DFT results

Crystal & Symmetry & Functional & Orientationally averaged effective hole mass (harmonic average) [mₑ] \\
\hline
Al$_{3}$PAs$_{2}$ & P6$_{3}$mc & AK13 & 0.448 \\